{"compound": "Ba-doped m-HfO₂ (P21/c), 3.12 cat% Ba, with 1.56% compensating O vacancies", "system": "ε_xx = ε_yy = +2% referred to the polar phase's (001) plane, this phase's own lowest-energy orientation, one SQS realization, Hf₃₁BaO₆₃", "method": "DFT-PBEsol", "remark": "not checked against measurements", "mean static relative permittivity at constant strain": 18.5, "static permittivity normal to the film at fixed strain, with its long axis in the film's plane and its twofold axis in the film's plane": 20.8, "mean electronic dielectric constant": 4.92, "lowest principal clamped static permittivity ε^S": 15.7, "intermediate principal clamped static permittivity ε^S": 18.9, "largest principal static relative permittivity ε^S": 20.8}